Calculated properties

When Hf diffusion along the Σ5(210)[001] STGB in fcc Rh is calculated with PBEsol (remark: the same calculation in r2SCAN missed its lab check), the ΔE_sub of Hf relative to the most stable Hf state there is 0.00 eV, the energy of the Hf–vacancy pair on the Rh lattice sites above the Hf ground-state configuration there is 0.32 eV and the Hf interstitial(cy) energy relative to the Hf ground-state configuration there is 1.09 eV.

When Hf diffusion along the Σ3 (111)[1-10] symmetric tilt grain boundary in fcc Cu is calculated with r²SCAN (remark: this method missed its lab check), the ΔE_sub of Hf relative to the most stable Hf state there is 0.00 eV and the energy of the Hf–vacancy pair on the Cu lattice sites above the Hf ground-state configuration there is 0.91 eV.